First-principles data

wurtzite AlN in P63mc, Sr on Al's site; DD-RSH-CAM (remark: a lower state may be missing; a further charge may be stable; this method missed its lab check); highest stable charge: 2 e; lowest stable charge: -1 e
ordered PbZr0.5Ti0.5O3 in R3m, rhombohedral, N-on-O substitution (N_O), Wyckoff site 9b, coordinated by 1 Zr, 1 Ti and 1 Pb at an average distance of 2.19 Å; r²SCAN with HSE06 band edges (remark: a further charge may be stable; this method missed its lab check); highest stable charge: 5 e; lowest stable charge: -1 e
carbon (C) in Fd-3m, cubic, interstitial N (N_i); r²SCAN with HSE06 band edges (remark: a lower state may be missing); highest stable charge: 1 e; lowest stable charge: -1 e
cubic gallium phosphide, F-on-P substitution (F_P); HSE (remark: a further charge may be stable); highest stable charge: 2 e; lowest stable charge: 0.00 e
Cr_Te point defect in suspended monolayer 2H-MoTe2; HSE; highest stable charge: 1 e; lowest stable charge: -1 e
ordered InAs0.25P0.75 in P-43m, cubic, interstitial Cl (Cl_i), chemically ordered alloy; DD-RSH-CAM (remark: a lower state may be missing; this method missed its lab check); highest stable charge: 1 e; lowest stable charge: -1 e
ordered Hf0.5Zr0.5O2 in Cmmm, orthorhombic, As-on-O substitution (As_O), occupying the 4g lattice site, which has 1 hafnium and 2 zirconium nearest neighbours at 2.10 Å on average; HSE (remark: a further charge may be stable; not checked against measurements); highest stable charge: 5 e; lowest stable charge: -1 e
sinoite (disilicon dinitride oxide), Y-on-Si substitution (Y_Si); HSE (remark: not checked against measurements); highest stable charge: 3 e; lowest stable charge: -1 e
2H-tungsten disulfide in P6_3/mmc, hexagonal, Ce-on-W substitution (Ce_W); HSE (remark: a lower state may be missing; not checked against measurements); highest stable charge: 0.00 e
tetragonal PbTiO3 in P4mm, interstitial Cr; DD-RSH-CAM (remark: a lower state may be missing; a further charge may be stable; this method missed its lab check); highest stable charge: 6 e; lowest stable charge: 0.00 e
wurtzite GaN in P63mc, Mn on Ga's site; r²SCAN with HSE06 band edges (remark: this method missed its lab check); highest stable charge: 2 e; lowest stable charge: -1 e
CuAu-ordered Ga0.5Al0.5As in P-4m2, tetragonal, Pb-on-Ga substitution (Pb_Ga), chemically ordered alloy; DD-RSH-CAM (remark: this method missed its lab check); highest stable charge: 1 e; lowest stable charge: -1 e
β-silicon nitride, interstitial Au (Au_i); HSE (remark: a lower state may be missing; this method missed its lab check); highest stable charge: 1 e; lowest stable charge: -1 e
monoclinic HfO2 in P21/c, interstitial W; HSE (remark: a lower state may be missing; a further charge may be stable; this method missed its lab check); highest stable charge: 6 e; lowest stable charge: 0.00 e
3C-SiC in F-43m, Na on C's site; r²SCAN with HSE06 band edges; highest stable charge: 3 e; lowest stable charge: 0.00 e
anosovite-type tantalum(V) nitride, Sn-on-Ta substitution (Sn_Ta), 8f site, 6-fold N coordination, ⟨d⟩ = 2.09 Å; HSE (remark: not checked against measurements); highest stable charge: 3 e; lowest stable charge: -1 e
monoclinic arsenic triselenide, interstitial Ru (Ru_i); DD-RSH-CAM (remark: a lower state may be missing; this method missed its lab check); highest stable charge: 2 e; lowest stable charge: -2 e
monoclinic zirconia, vanadium-on-Zr substitution; HSE (remark: this method missed its lab check); highest stable charge: 1 e; lowest stable charge: -2 e
rutile SnO2 in P42/mnm, interstitial Na; HSE (remark: a lower state may be missing; this method missed its lab check); highest stable charge: 1 e; lowest stable charge: 0.00 e
diamond cubic Si in Fd-3m, F on Si's site; DD-RSH-CAM; highest stable charge: 1 e; lowest stable charge: -1 e
gallium antimonide-I, Cu-on-Ga substitution (Cu_Ga); DD-RSH-CAM (remark: a further charge may be stable; this method missed its lab check); highest stable charge: 0.00 e; lowest stable charge: -2 e
rutile TiO2 in P42/mnm, Ta on Ti's site; r²SCAN with HSE06 band edges (remark: a further charge may be stable; this method missed its lab check); highest stable charge: 1 e; lowest stable charge: 0.00 e
zincblende aluminum arsenide in F-43m, cubic, Pb-on-Al substitution (Pb_Al); HSE (remark: a lower state may be missing; a further charge may be stable; this method missed its lab check); highest stable charge: 1 e; lowest stable charge: -1 e
zinc-blende BP in F-43m, Si on P's site; r²SCAN with HSE06 band edges (remark: this method missed its lab check); highest stable charge: 0.00 e; lowest stable charge: -1 e
rutile GeO2 in P42/mnm, interstitial F; r²SCAN with HSE06 band edges (remark: a lower state may be missing; a further charge may be stable); highest stable charge: 1 e; lowest stable charge: -1 e
wurtzite InN in P63mc, Ta on In's site; HSE (remark: a further charge may be stable; this method missed its lab check); highest stable charge: 2 e; lowest stable charge: 0.00 e
rhombohedral Bi2Te3 in R-3m, interstitial Cu; DD-RSH-CAM (remark: a lower state may be missing; this method missed its lab check); highest stable charge: 1 e; lowest stable charge: 0.00 e
ordered Ga0.125Al0.875N in Cm, monoclinic, H-on-N substitution (H_N), ordered alloy, Wyckoff position 4b coordinated by 3 Al and 1 Ga atoms at 1.90 Å on average; r²SCAN with HSE06 band edges (remark: a further charge may be stable); highest stable charge: 2 e
α-gallium oxide in R-3c, rhombohedral, interstitial Cu (Cu_i); DD-RSH-CAM (remark: a further charge may be stable; a lower state may be missing; this method missed its lab check); highest stable charge: 3 e; lowest stable charge: 0.00 e
tetragonal magnesium fluoride, B-on-Mg substitution (B_Mg); DD-RSH-CAM (remark: a further charge may be stable; this method missed its lab check); highest stable charge: 1 e; lowest stable charge: -1 e
2H-MoSe2 in P63/mmc, interstitial Na; r²SCAN+rVV10 with HSE06 band edges (remark: a lower state may be missing); highest stable charge: 1 e; lowest stable charge: 0.00 e
indium antimonide-I, Si-on-In substitution (Si_In); HSE (remark: this method missed its lab check); highest stable charge: 1 e; lowest stable charge: 0.00 e